DFT results

Task: estimate the DFT (r2SCAN) result for the (001) surface of BiCu16Hg7InSi7Te32 (P-42m).
Answer: surface energy σ 0.3 J/m2